DFT results

Calculations on Hg3Sr (P63/mmc, hexagonal) (after r2SCAN structural relaxation) with r2SCAN meta-GGA yield a mean Fermi velocity of 7.96 ×10⁵ m/s.
Calculations on Sn migration by the interstitial mechanism in zinc-blende GaAs (F-43m) (path: the lowest for long-range travel, charge +2) with r2SCAN meta-GGA yield a migration barrier of 1.25 eV.
With LAK on r2SCAN geometries, we obtain for an O atom (bonded to 2 In, 1 Ga and 1 Zn; 3.53 Å from the defect) at interstitial H (charge -1; as H on metal; nearest metals Zn at 1.6 Å, Zn at 1.7 Å, In at 3.2 Å, In at 3.4 Å and Zn at 3.4 Å) in a-InGaZnO4 at a low density of 5.53 g/cm³ (remark: such values missed their lab check; a learned potential made the glass; usually not the lowest form at this charge) a quadrupole coupling C_Q of ¹⁷O of 4.90 MHz.
With r2SCAN meta-GGA, we obtain for B-doped Σ7 (0001) twist grain boundary in hcp Ru (best interstitial site found, one segregated atom per 1.33 nm² of boundary plane) (remark: this method missed its lab check) a segregation energy from an interstitial site in bulk Ru (negative if bound) of -1.34 eV.